{"compound": "amorphous Ga-Zn oxide (Ga:Zn = 1:5)", "system": "metal with a share of the trapped electrons at interstitial H (charge -1; with two electrons trapped on metals)", "method": "HSE06 on r2SCAN geometries", "remark": "such values missed their lab check; a learned potential made the glass; most sites may ionize in a larger cell; most sites include a lasting rearrangement of the glass; most sites are probably less stable than at charge +1", "mean absolute ⁶⁷Zn quadrupolar coupling constant C_Q over 42 sites where that atom is Zn [MHz]": 26.0, "min abs(C_Q) of ⁶⁷Zn over 42 sites where the atom is Zn [MHz]": 6.1, "unsigned ⁶⁷Zn QCC (C_Q), max. over 42 Zn sites [MHz]": 44.4, "variability (1 SD) in the magnitude of the ⁶⁷Zn QCC (C_Q) across 42 Zn-occupied sites [MHz]": 9.7, "mean magnitude of the nuclear quadrupole coupling constant C_Q of ⁶⁷Zn over the 9 sites bonded to 2 O [MHz]": 40.1, "mean magnitude of the nuclear quadrupole coupling constant C_Q of ⁶⁷Zn over the 33 sites bonded to 3 O [MHz]": 22.1}